Computed values

compound	space group	system	theory	formation energy [eV]
Ti3Ta2Nb2Ru7	Pm	neutral Ru vacancy (site 2 of 7), 28-atom cell, from the pure elements	DFT-r2SCAN	2.13